Formula	Space group	System	Method	Remark	Result
Ta₃Nb₄N₇	P3m1, trigonal	-	HSE06 hybrid DFT	-	theoretical occupied-unoccupied gap 0.000 eV
Cd₇Se₅Te₂	I4̄m2, tetragonal	Cd_Te×, 28-atom supercell	DFT (PBEsol)	doubtful: the moment doesn't fit the electron count, so bands are partly filled on this k-mesh	theoretical occupied-unoccupied gap 0.000 eV
CdZn₃SnO₆	R3m, rhombohedral	Sn_Zn× (site 2 of 3), 33-atom supercell	r²SCAN+D3(BJ)	-	theoretical occupied-unoccupied gap 0.163 eV
Ga8Se3S5	P1	Cl substituting for Se (site 1 of 3), 1 in 6	rVV10	doubtful	theoretical occupied-unoccupied gap 0.000 eV
HgPo	P3121	Al substituting for Hg, 1 in 12	r2SCAN meta-GGA	-	theoretical occupied-unoccupied gap 0.000 eV
SnSiGe₂	Pmc2₁, orthorhombic	Si_Sn× (site 2 of 2), 32-atom supercell	GAM	-	theoretical occupied-unoccupied gap 0.082 eV
CaMn₂Bi₂	P3̄m1, trigonal	Va_Bi×, 30-atom supercell	r²SCANh	doubtful: the step to a band edge, which was taken from another method's bands, may not hold here	theoretical occupied-unoccupied gap 0.000 eV
KNiIrCl₆	P312, trigonal	Clᵢ×, 27-atom supercell	optB88-vdW	-	theoretical occupied-unoccupied gap 0.000 eV
In₄GaP₄Sb	Cm, monoclinic	O_P (site 2 of 4), 1/12 substitution	BEEF-vdW	-	theoretical occupied-unoccupied gap 0.000 eV
Ca₂MnTaO₆	P2₁/m, monoclinic	-	r²SCAN50	-	theoretical occupied-unoccupied gap 5.694 eV; maximum spin magnetic moment on a single atom 3.855 Bohr magnetons
Sn₅Ge₃Si₄	P1, triclinic	Va_Si× (next to 1 Si and 3 Sn), 24-atom supercell	SOGGA	-	theoretical occupied-unoccupied gap 0.000 eV
AgNCO	R3̄, rhombohedral	C_N×, 24-atom supercell	r²SCAN50	-	theoretical occupied-unoccupied gap 4.625 eV; net spin magnetisation per cell 1 Bohr magnetons; maximum spin magnetic moment on a single atom 0.222 Bohr magnetons
In₅AlAs₂Sb₄	P1, triclinic	P_Sb (site 2 of 4), 1/12 substitution	HSE06 hybrid DFT	-	theoretical occupied-unoccupied gap 0.130 eV
SnGe₁₀Si	P3m1, trigonal	Va_Sn×, 48-atom supercell	GFN1-xTB (tight binding)	-	theoretical occupied-unoccupied gap 0.000 eV
L12 Pd₃Sn	Pm3̄m, cubic	Sc_Pd, 1/24 substitution	HSE06 hybrid DFT	-	theoretical occupied-unoccupied gap 0.000 eV
Si₆CGe₅	C222, orthorhombic	Geᵢ×, 24-atom supercell	HSE06 hybrid DFT	-	theoretical occupied-unoccupied gap 0.000 eV